First-principles data

hexagonal WReSe₄ in P6̄m2 / DFT-PBE (remark: doubtful: it includes the strain energy of another functional's geometry) / enthalpy of formation: -0.3 eV/atom